formula  symmetry  system  method  remark  result
ZrAl  Cmcm  0.2 at.% excess Zr  r2SCAN + transition-state theory with r2SCAN vibrations  this method missed its lab check on diffusion in compounds; a lower path may exist  Arrhenius activation energy of the c-axis mass-transport diffusion coefficient of Zr (not the tracer coefficient) at 300 °C 2.11 eV; log₁₀(Dc / cm² s⁻¹) for net Zr transport at 100 °C (non-tracer) -34.2; log₁₀(Dc / cm² s⁻¹) for net Zr transport at 300 °C (non-tracer) -24.3; log₁₀(Dc / cm² s⁻¹) for net Zr transport at 400 °C (non-tracer) -21.5; Arrhenius pre-exponential term for net Zr transport diffusivity along [001], not tracer diffusivity 2e-06 cm²/s; activation volume ΔV* of the net-transport diffusion coefficient of Zr along c (not the tracer coefficient) 0.50 atomic volumes
hexagonal La2O3(0001) hydroxylated to 10.0 OH/nm²  -  reaction O-H* + AlMe2(OiPr) → O-AlMe(OiPr)* + CH4 (first ligand exchange), 1.20 nm² supercell  transition-state theory on rev-vdW-DF2//r2SCAN+rVV10  r2SCAN+rVV10 missed its lab check on barriers; a higher saddle may lie on the way  log10 of the rate coefficient in s⁻¹ for crossing the barrier out of the adsorbed state at 100 °C 2.4; log10 of the rate coefficient in s⁻¹ for crossing the barrier out of the adsorbed state at 200 °C 4.5; log10 of the rate coefficient in s⁻¹ for crossing the barrier out of the adsorbed state at 300 °C 5.9; log10 of the rate coefficient in s⁻¹ for crossing the barrier out of the adsorbed state at 400 °C 6.8
gaseous Sn(CH2tBu)Cl3  -  name: trichloro(neopentyl)tin  binary-encounter-Bethe (BEB) theory on Hartree-Fock orbitals with an ωB97M-V threshold  not checked against measurements  peak electron-impact total ionization cross section (TICS) 24.6 Å²; energy of the electron-impact ionisation cross-section maximum 73 eV
gaseous HfCl3(NMe2)  -  name: trichloro(dimethylamido)hafnium  B2GP-PLYP-D3(BJ)//ωB97X-D3(BJ)  not checked against measurements  IP_vert 9.17 eV; adiabatic IP 8.58 eV; EA (adiabatic) 0.50 eV; vertical photodetachment energy of the anion 1.54 eV